First-principles data

With DFT-r2SCAN, we obtain for V8Sn (space group I4/mmm) an α²F-weighted log-average phonon energy from r2SCAN of 19.5 meV, a clean-limit London penetration depth (r2SCAN) of 82 nm, a clean-limit coherence length (r2SCAN) of 11 nm, a Fermi-surface variation of the superconducting energy gap Δ calculated with r2SCAN of 35 % and a λep⟨(ħω)²⟩ with the r²SCAN functional of 516 meV². Calculations on Ti4CO (space group I-4m2) with DFT-r2SCAN yield an α²F-weighted log-average phonon energy from r2SCAN of 21.9 meV, a clean-limit London penetration depth (r2SCAN) of 88 nm, a clean-limit coherence length (r2SCAN) of 153 nm, a Fermi-surface variation of the superconducting energy gap Δ calculated with r2SCAN of 48 % and a λep⟨(ħω)²⟩ with the r²SCAN functional of 597 meV². With DFT-r2SCAN, we obtain for Sc3SnN2 (space group P63/mmc) an α²F-weighted log-average phonon energy from r2SCAN of 28.0 meV and a λep⟨(ħω)²⟩ with the r²SCAN functional of 246 meV². With DFT-r2SCAN, we obtain for LaIr2Ge2 (space group P4/nmm) an α²F-weighted log-average phonon energy from r2SCAN of 10.7 meV, a clean-limit London penetration depth (r2SCAN) of 65 nm, a clean-limit coherence length (r2SCAN) of 218 nm, a Fermi-surface variation of the superconducting energy gap Δ calculated with r2SCAN of 38 % and a λep⟨(ħω)²⟩ with the r²SCAN functional of 118 meV². Calculations on PtGe2 (space group Pnnm) with DFT-r2SCAN yield an α²F-weighted log-average phonon energy from r2SCAN of 12.7 meV, a clean-limit London penetration depth (r2SCAN) of 55 nm, a clean-limit coherence length (r2SCAN) of 1127 nm and a λep⟨(ħω)²⟩ with the r²SCAN functional of 127 meV². With DFT-r2SCAN, we obtain for HfZr3O (space group C2/m) an α²F-weighted log-average phonon energy from r2SCAN of 16.2 meV and a λ × mean-squared phonon energy of 142 meV². Calculations on MgTi2N3 (space group P-3m1) with DFT-r2SCAN yield an α²F-weighted log-average phonon energy from r2SCAN of 29.5 meV, a clean-limit London penetration depth (r2SCAN) of 66 nm, a clean-limit coherence length (r2SCAN) of 30 nm, a Fermi-surface variation of the superconducting energy gap Δ calculated with r2SCAN of 21 % and a λep⟨(ħω)²⟩ with the r²SCAN functional of 1137 meV². With DFT-r2SCAN, we obtain for Sc2ZrN3 (space group Immm) an α²F-weighted log-average phonon energy from r2SCAN of 44.9 meV, a clean-limit London penetration depth (r2SCAN) of 41 nm, a clean-limit coherence length (r2SCAN) of 3729 nm and a λep⟨(ħω)²⟩ with the r²SCAN functional of 891 meV². With DFT-r2SCAN, we obtain for Y3As2Te (space group C2/m) an α²F-weighted log-average phonon energy from r2SCAN of 16.8 meV and a λep⟨(ħω)²⟩ with the r²SCAN functional of 78 meV². Calculations on Sc2WC2 (space group C2/c) with DFT-r2SCAN yield an α²F-weighted log-average phonon energy from r2SCAN of 34.2 meV, a clean-limit London penetration depth (r2SCAN) of 74 nm, a clean-limit coherence length (r2SCAN) of 2621 nm and a λep⟨(ħω)²⟩ with the r²SCAN functional of 754 meV². Calculations on Ti6ON (space group P-31c) with DFT-r2SCAN yield an α²F-weighted log-average phonon energy from r2SCAN of 26.5 meV, a clean-limit London penetration depth (r2SCAN) of 127 nm, a clean-limit coherence length (r2SCAN) of 55 nm, a Fermi-surface variation of the superconducting energy gap Δ calculated with r2SCAN of 21 % and a λep⟨(ħω)²⟩ with the r²SCAN functional of 514 meV². With DFT-r2SCAN, we obtain for ScTiN2 (space group R-3m) an α²F-weighted log-average phonon energy from r2SCAN of 42.0 meV, a clean-limit London penetration depth (r2SCAN) of 41 nm, a clean-limit coherence length (r2SCAN) of 339 nm, a Fermi-surface variation of the superconducting energy gap Δ calculated with r2SCAN of 50 % and a λep⟨(ħω)²⟩ with the r²SCAN functional of 1088 meV². With DFT-r2SCAN, we obtain for HfNb2C3 (space group P-3m1) an α²F-weighted log-average phonon energy from r2SCAN of 28.4 meV, a clean-limit London penetration depth (r2SCAN) of 48 nm, a clean-limit coherence length (r2SCAN) of 80 nm, a Fermi-surface variation of the superconducting energy gap Δ calculated with r2SCAN of 19 % and a λep⟨(ħω)²⟩ with the r²SCAN functional of 1186 meV². Calculations on Sc4TaN5 (space group C2/m) with DFT-r2SCAN yield an α²F-weighted log-average phonon energy from r2SCAN of 29.2 meV, a clean-limit London penetration depth (r2SCAN) of 48 nm, a clean-limit coherence length (r2SCAN) of 355 nm, a Fermi-surface variation of the superconducting energy gap Δ calculated with r2SCAN of 336 % and a λep⟨(ħω)²⟩ with the r²SCAN functional of 935 meV².